DFT results

| formula | system | theory | remark | result |
|---|---|---|---|---|
| an extra Ge atom in amorphous Si2N2O | charge 0, mean over cells' lowest sites | DD-PBE0 on r2SCAN geometries | not checked against measurements; a learned potential made the glass; the guest binds to a flaw of the glass in some cells | insertion energy relative to an isolated Ge atom -2.11 eV |
| a-In–Ga–Zn–O with cation ratio In:Ga:Zn = 2:1:3 | O atom (bonded to 1 In and 2 Zn; 2.72 Å from the defect) at an O vacancy (charge +2; the missing O was bonded to 2 Ga and 2 Zn; nearest metals Ga at 1.9 Å, Zn at 2.4 Å, Ga at 2.4 Å, Zn at 2.5 Å and Zn at 3.6 Å) | LAK on r2SCAN geometries | such values missed their lab check; a learned potential made the glass; includes a lasting rearrangement of the glass | oxygen-17 quadrupolar coupling C_Q 4.22 MHz |
| a-In–Ga–Zn–O with cation ratio In:Ga:Zn = 3:2:1 | In atom (neighbours O at 2.07, 2.16, 2.18, 2.29, 2.30 and 2.33 Å; nearest metal In at 3.29 Å), non-defective cell, melt-quench realization 6 | DFT-r2SCAN | not checked against measurements; a learned potential made the glass | initial-state ΔBE(In 1s) vs. the In mean in the defect-free film -0.05 eV |
| bare In0.5Ga0.5As(110) | surface In atom (bonded to 3 As, and to O of the adsorbate; 0.5 Å below the adsorbate-free surface's top heavy atom) beside intact adsorbed O2, coverage 0.69 per nm² | PBEsol ΔSCF on r2SCAN+rVV10 geometries | its lab check passed, but had no case like this; the alloy is an ordered stand-in; a bond of the surface opens | ΔBE(In 3d5/2) vs. the substrate peak 0.23 eV |
| added boron atom in amorphous TiN | in one cell, at the most stable site, with nearby atoms N 1.48, Ti 2.23, Ti 2.43, Ti 2.44, Ti 2.48, Ti 2.58, Ti 2.63, Ti 2.67, Ti 2.83 Å away | DFT-r2SCAN | a learned potential made the glass | partial charge on boron from Bader analysis -0.45 e; approximate partial volume of B 1.0 Å³; maximum atomic displacement in the host (occurring for Ti) 1.09 angstrom |
| bare Cu(100) | C atom (in CO; bonded to O, and to 4 Cu of the surface) of reacted W(CO)6 (split into C5O5W (on Cu) and CO (on Cu)), coverage 0.99 per nm² | RPBE ΔSCF on r2SCAN+rVV10 geometries | its lab check passed, but had no case like this; other products may be lower | C 1s core-level binding energy (CLBE, Fermi-level reference, aligned to one measured peak) 285.34 eV |
| O vacancy holding one H in amorphous In-W oxide (In:W = 5:1) | averaged across sites | HSE06 + transition-state theory with r2SCAN prefactors | a learned potential made the glass; not checked against measurements; in r2SCAN it would probably ionise first at some sites | base-10 logarithm of the transition-state-theory rate (per second) for metal-bound H to hydroxyl conversion over the lowest barrier, q = +1, 100 °C -1.5; base-10 logarithm of the transition-state-theory rate (per second) for metal-bound H to hydroxyl conversion over the lowest barrier, q = +1, 250 °C 2.6; base-10 logarithm of the transition-state-theory rate (per second) for metal-bound H to hydroxyl conversion over the lowest barrier, q = +1, 400 °C 5.0 |
| bare (111)-oriented aluminum surface | ordered monolayer of the phosphonic acid C10H6F17O3P (R-PO(OH)2 → RPO3* + H2, R = 1H,1H,2H,2H-perfluorodecyl), Γ = 2.9 molecules nm⁻², 1/cell | BEEF-vdW on rev-vdW-DF2 geometries | not checked against measurements | work function of the unfunctionalized surface 4.26 eV |